Computed values

DFT (PBEsol) run on RuAs2 (space group Pnnm), on the lattice of RuP2 finished: mean NN distance = 2.302 Å, average distance from the As site to its 4 nearest neighbors = 2.338 Å
PBE+D3(BJ) run on SnCdO2 (space group P2_1/m), on the lattice of SnZnO2 finished: mean NN distance = 2.079 Å, average distance from the Cd site to its 4 nearest neighbors = 2.236 Å
r2SCAN meta-GGA run on tetragonal ZrOS, -3.6% biaxial strain in the (110) plane, other dimensions held finished: mean NN distance = 2.311 Å, minimum first-shell distance around S = 2.632 Å, distance from S to its farthest first-shell neighbor = 2.989 Å
r2SCAN meta-GGA run on α-Ga2O3 (space group R-3c), +2.4% biaxial strain in the (0001) plane, other dimensions held finished: mean NN distance = 1.960 Å, minimum first-shell distance around Ga = 1.960 Å, distance from Ga to its farthest first-shell neighbor = 2.107 Å
r2SCAN meta-GGA run on Ba3SrNb2O9 (space group P63/mmc), -2.25% biaxial strain in the (0001) plane, other dimensions held finished: mean NN distance = 2.142 Å, minimum first-shell distance around Sr = 2.390 Å, distance from Sr to its farthest first-shell neighbor = 2.390 Å
DFT (PBEsol) run on GaSb3SeTe5 (space group Imm2), +2% uniaxial strain along [010], other dimensions held finished: mean NN distance = 3.000 Å, minimum first-shell distance around Ga = 2.955 Å, distance from Ga to its farthest first-shell neighbor = 3.125 Å
DFT-LDA run on Cd8SSe7 (space group Pm), +4.5% shear strain between [100] and [010] finished: mean NN distance = 2.579 Å, minimum first-shell distance around Cd = 2.511 Å, distance from Cd to its farthest first-shell neighbor = 2.620 Å
r2SCAN meta-GGA run on IrCo3Si4 (space group R3), +4.5% shear strain between [0001] and [1-100] finished: mean NN distance = 2.308 Å, minimum first-shell distance around Co = 2.275 Å, distance from Co to its farthest first-shell neighbor = 2.835 Å